Simulation summary

formula; system; theory; remark; net W growth per cycle (100 °C) [atoms/nm²]; net W growth per cycle (200 °C) [atoms/nm²]
thermal ALD of W on W(110) from WH2Cp2, then O2, then H2; doses: 10 Pa for 2 s then 100 Pa for 10 s then 100 Pa for 10 s, with 5 s purges; a mean-field microkinetic model on rev-vdW-DF2 (worse than guessing on published processes); "this model missed its lab check; the precursor already loosens a ligand as it lands; the model has no sink for the precursor's carbon, so any that stays limits growth; saturation is unsure, as dense layers rebuild the surface; no growth of W, with solid W17O47 favoured; that may be false, as this functional puts deposition too far uphill"; 0.00; 0.00